DFT results

r2SCAN+rVV10 run on tetragonal KNbO3(001) film (space group P4mm) between two short-circuited LaO-terminated LaNiO3(001) electrodes, 17 cation planes thick, ending in NbO2, cubic perovskite LaNiO3 strained to fit the film, abrupt single-domain model, at the interface that the polarization points away from (remark: not checked against measurements) finished: area-normalised count of contacts from film niobium to electrode lanthanum = 25.4 per nm², length of the shortest contact between niobium in the film and lanthanum in the electrode = 3.61 Å, average length of interfacial contacts between Nb atoms of the film and La atoms of the electrode = 3.61 Å, area-normalised count of contacts from film potassium to electrode lanthanum = 6.3 per nm², length of the shortest contact between potassium in the film and lanthanum in the electrode = 4.26 Å, average length of interfacial contacts between K atoms of the film and La atoms of the electrode = 4.26 Å